## monoclinic PtSeS (Pm), ordering with Pm symmetry, 50% of pairs unlike
PET-MAD-S 1.6 (machine-learned potential) results
remark: doubtful: it includes the strain energy of another functional's geometry
formation energy: -0.46 eV/atom